PBEsol on r2SCAN geometries predicts that Os on C's site in WC (P-6m2) (rich limits set by the pure elements or spontaneous vacancies, ignoring other compounds) (remark: not checked against measurements) has a solution energy (W-rich, Os from bulk Os) of 8.26 eV and a solution energy (C-rich, Os from bulk Os) of 8.75 eV.
HSE06-D3(BJ)//r2SCAN+rVV10 predicts that the ligand transfer F* + SiCl3(CH3) → Cl* + SiFCl2(CH3), which hands Cl to a top Zn atom (originally bonded to 4 F and 1 O) on fluorinated (10-10) facet of wurtzite-phase ZnO carrying 11.9 F per square nanometre (cell area 1.34 nm²) (remark: r2SCAN+rVV10 missed its lab check on barriers; a more strongly bound state lies off this path; the surface is metastable, as it has a lower form) has an overall barrier (largest rise from any state to a later one, desorption included) of 0.61 eV.
rev-vdW-DF2 gives subsurface nitrogen occupying an interstitial position in Ru(10-10) (nitrogen overlayer of 4.3 atoms/nm² (3 per cell), most loosely bound atom at its most stable interstitial site within a depth of 2.15 Å, others left adsorbed) a vibrational frequency of N in the fixed host (lowest of three modes) of 332 cm⁻¹, a vibrational frequency of N in the fixed host (middle of three modes) of 500 cm⁻¹ and a vibrational frequency of N in the fixed host (highest of three modes) of 729 cm⁻¹.
LDA gives antipolar orthorhombic (Pbca) HfO2 with Ba on 6.25% of the cation sites and compensating vacancies on 3.12% of the O sites (clamped to the polar phase's (111) plane at +2% biaxial strain, in its own lowest orientation, one quasi-random Hf30Ba2O62 cell) (remark: not checked against measurements) a shortest edge of the pseudocubic cell of 4.991 Å, a middle edge of the pseudocubic cell of 5.104 Å and a longest edge of the pseudocubic cell of 5.265 Å.
DD-RSH-CAM + a hydrogenic model with r2SCAN's band mass predicts that a La atom occupying a Sn lattice site (LaSn) in alpha-SnO (remark: an unsure finite-size correction; less sure for a partly filled d or f shell; the host's gap may be too wide; this method missed its lab check) has a transition level above valence band (+1/0) of 0.55 eV.
r2SCAN on HSE06 geometries gives the N–Y complex (NO–YLa) in A-type La2O3 (charge 0, spin 1/2, on the O site with 6 La at a mean 2.73 Å, about Cs symmetry, nucleus: N with 1 Y at 2.69 Å, 5 La at 2.71 to 2.87 Å and 2 O at 3.05 Å, part of the defect and with the most spin) (remark: in a test radical the isotropic part was over 25% off the all-electron value) an isotropic ¹⁴N hyperfine coupling a of 38.2 MHz and an axial ¹⁴N hyperfine coupling b (A∥ = a + 2b) of 36.0 MHz.
HSE06 on r2SCAN geometries predicts that He on an interstitial site at the Shockley partial with a 30° angle between Burgers vector and dislocation line in Si (No. 227) (Burgers vector 1/6⟨112⟩, line along ⟨110⟩, glide plane (111), core structure: glide set, with its core atoms paired along the line, one defect per 15.4 Å of line) (remark: not checked against measurements) has a most stable charge state (at the core, Fermi level at mid-gap) of 0.00 e and a most stable charge state (in the bulk, Fermi level at mid-gap) of 0.00 e.
r2SCAN with semicore states gives an O atom (bonded to 2 In and 2 Ga at 1.97 to 2.16 Å) in amorphous multicomponent oxide with In, Ga and Zn cations in a mole ratio of 1:4:1 (defect-free quenched configuration #3) (remark: such values missed their lab check; a learned potential made the glass) a quadrupole coupling C_Q of ¹⁷O of -2.81 MHz.
HSE06 gives a Sr atom occupying an Al lattice site (SrAl) in AlSb (remark: not checked against measurements) a lowest stable charge of -1 e.
ωB97M-V/SMD//B3LYP-D4 predicts that intermediate 3 for the HF2⁻-mediated scission of the Ti–O bond in Ti(OH)F2–OTi(OH)3 (model cluster for TiO2) in water (3 further explicit waters, etchant at 1 mol/L, a path on which the metal first binds the new group; at this point: with the bond whole and a new group other than water on the metal) has a Ti-O Wiberg bond order (bond to the leaving group) of 0.48, an intrinsic atomic orbital charge on the central Ti of 1.63 e and an intrinsic atomic orbital charge on the leaving O of -0.82 e.
LAK on r2SCAN geometries gives an O atom (bonded to 1 In and 3 Zn at 1.95 to 2.08 Å) (the higher in coupling of 2 such) in a-InZnO (In:Zn = 1:3) (defect-free quenched configuration #5) (remark: such values missed their lab check; a learned potential made the glass) a quadrupole coupling C_Q of ¹⁷O of 2.05 MHz.
HSE06 + one-dimensional multiphonon theory predicts that the Mg–vacancy complex (MgGa–VGa) in β-Ga2O3 (at Ga sites with 4 O neighbors (average 1.84 Å) and 6 O neighbors (average 2.00 Å), spin moment 2 μB in the -2 charge state and 1 μB in the -3 charge state, with the -3 charge state in a metastable structure) (remark: the pair isn't bound at some charges; its two charges lie on unlike sites; from an extrapolated curve; such values missed their lab check badly, and real capture can be far faster) has a direct multiphonon capture cross-section at 300 K (electron capture at charge -2) of 3.2e-19 cm², a direct multiphonon capture cross-section at 150 K (electron capture at charge -2) of 4.1e-20 cm², a direct multiphonon capture cross-section at 450 K (electron capture at charge -2) of 7.8e-19 cm², a direct multiphonon capture coefficient at 300 K (electron capture at charge -2) of 7.2e-12 cm³/s and an activation energy of the capture cross-section near 300 K (electron capture at charge -2) of 0.06 eV.